molybdenum mononitride [Pnma, #62], W diffusing by the vacancy mechanism, on the Mo site, paired with a V_Mo, axes b < c < a
functional: r²SCAN
remark: not checked against measurements; the perfect host can distort, which makes this less sure
E_b(solute–vacancy), with E_b > 0 for attraction: 0.13 eV

pentatitanium trisilicide [P6₃/mcm, #193], Au diffusing by the vacancy mechanism, replacing titanium, with a titanium-site vacancy as its partner
functional: r²SCAN
remark: not checked against measurements
E_b(solute–vacancy), with E_b > 0 for attraction: 0.26 eV

titanium [P6₃/mmc, #194], Mo diffusing by the vacancy mechanism, replacing titanium, with a titanium-site vacancy as its partner
functional: optB86b-vdW on r2SCAN geometries
remark: not checked against measurements
E_b(solute–vacancy), with E_b > 0 for attraction: 0.13 eV

ruthenium monoaluminide [Pm3̄m, #221], Pt diffusing by the vacancy mechanism, replacing aluminum, with an aluminum-site vacancy as its partner
functional: RPBE on r2SCAN geometries
remark: not checked against measurements; a lower, disordered structure isn't counted; a structure wasn't relaxed in its final electronic state; the vacancy wasn't relaxed in its final electronic state
E_b(solute–vacancy), with E_b > 0 for attraction: 0.56 eV

Ti2N [P42/mnm], Si migration by the vacancy mechanism, on Ti's site, paired with a vacancy of Ti
functional: PBEsol on r2SCAN geometries
remark: not checked against measurements
E_b(solute–vacancy), with E_b > 0 for attraction: 0.50 eV

TaC [Fm-3m], Al migration by the vacancy mechanism, on Ta's site, paired with a vacancy of Ta
functional: RPBE on r2SCAN geometries
remark: not checked against measurements
E_b(solute–vacancy), with E_b > 0 for attraction: -0.10 eV

copper dialuminide [I4/mcm, #140], Ti diffusing by the vacancy mechanism, replacing aluminum, with an aluminum-site vacancy as its partner
functional: RPBE on r2SCAN geometries
remark: not checked against measurements
E_b(solute–vacancy), with E_b > 0 for attraction: 0.73 eV

tungsten silicide [I4/mmm, #139], Sn diffusing by the vacancy mechanism, replacing silicon, with a silicon-site vacancy as its partner
functional: r²SCAN
remark: not checked against measurements; may not be converged with the cell's size
E_b(solute–vacancy), with E_b > 0 for attraction: 0.54 eV

titanium(IV) carbide [Fm3̄m, #225], W diffusing by the vacancy mechanism, replacing titanium, with a titanium-site vacancy as its partner
functional: PBEsol on r2SCAN geometries
remark: not checked against measurements; a lower, disordered structure isn't counted
E_b(solute–vacancy), with E_b > 0 for attraction: -0.16 eV

Ti₂CN [I4₁/amd, #141], Ag diffusing by the vacancy mechanism, ordered compound, not a random alloy, X_Ti–V_Ti pair (X = migrating atom)
functional: PBEsol on r2SCAN geometries
remark: not checked against measurements; the host rearranges differently round the pair and the lone vacancy
E_b(solute–vacancy), with E_b > 0 for attraction: 1.48 eV

NbN [P-6m2], Al migration by the vacancy mechanism, on N's site, paired with a vacancy of N
functional: RPBE on r2SCAN geometries
remark: not checked against measurements
E_b(solute–vacancy), with E_b > 0 for attraction: 0.48 eV

tungsten hemicarbide [P3̄1m, #162], Co diffusing by the vacancy mechanism, replacing tungsten, with a tungsten-site vacancy as its partner
functional: optB86b-vdW on r2SCAN geometries
remark: not checked against measurements
E_b(solute–vacancy), with E_b > 0 for attraction: 0.38 eV